DFT results

[r2SCAN] La2Rh3AuSb4 [P-4m2], neutral Au-on-Sb antisite (site 3 of 3), 30-atom cell: N(E) within ~0.4 eV of E_F = 0.491 states/eV per atom
[HSE06] monoclinic Y5S7 [C2/m], Se replacing S (site 2 of 4), substituted fraction x = 1/21: N(E) within ~0.4 eV of E_F = 0.122 states/eV per atom
[r2SCAN] rhombohedral Ca2PdAl3 [R-3m]: N(E) within ~0.4 eV of E_F = 0.443 states/eV per atom
[r2SCAN+SOC] Au4In3Sb [I4/mmm] (remark: doubtful): N(E) within ~0.4 eV of E_F = 0.325 states/eV per atom
[HSE06] orthorhombic La5SnGe2 [Fmmm]: N(E) within ~0.4 eV of E_F = 0.922 states/eV per atom
[r2SCAN+D3(BJ)] SnHfNb2S8 [P2/m], neutral S vacancy (next to 1 Hf and 2 Nb), 24-atom cell: N(E) within ~0.4 eV of E_F = 0.337 states/eV per atom
[r2SCAN] trigonal La9In3N2 [P-3m1], neutral C interstitial, supercell size: 28 atoms: N(E) within ~0.4 eV of E_F = 0.645 states/eV per atom
[r2SCAN] hexagonal Hf4ZnN2S [P-6m2], neutral vacant N site, supercell size: 32 atoms: N(E) within ~0.4 eV of E_F = 0.396 states/eV per atom
[SG4] α-Ta2C, Si replacing C, substituted fraction x = 1/9: N(E) within ~0.4 eV of E_F = 0.345 states/eV per atom
[vdW-DF3-opt2] orthorhombic Ru3CoNi2Al6 [Amm2], Pd replacing Ru (next to 8 Al, 2 Co, 1 Ni and 3 Ru), substituted fraction x = 1/6: N(E) within ~0.4 eV of E_F = 0.384 states/eV per atom
[HSE06] V2Ru3Ir3 [Pm], neutral Ru-on-V antisite (site 1 of 2), 32-atom cell: N(E) within ~0.4 eV of E_F = 0.561 states/eV per atom
[r2SCAN+D3(BJ)-ATM] monoclinic Zr3Nb4N7 [Cm], neutral vacant N site (site 7 of 7), supercell size: 42 atoms: N(E) within ~0.4 eV of E_F = 0.305 states/eV per atom
[LDA] rhombohedral Mo3Si5C8 [R3m], P replacing Si (site 4 of 5), 20% P substitution: N(E) within ~0.4 eV of E_F = 0.442 states/eV per atom
[LDA] rhombohedral CaRuGa2 [R-3m]: N(E) within ~0.4 eV of E_F = 0.491 states/eV per atom
[PBEsol] CsMnAs [P4/nmm] (remark: doubtful: the cell's symmetry or starting geometry may have kept it from a lower structure): N(E) within ~0.4 eV of E_F = 0.484 states/eV per atom
[r2SCAN] tetragonal La12Y3In [P4/mmm], neutral vacant La site (site 1 of 5), supercell size: 32 atoms (remark: doubtful: the cells may differ in a second way, such as a distortion that only some of them made, so their differences needn't come from the stated change): N(E) within ~0.4 eV of E_F = 1.325 states/eV per atom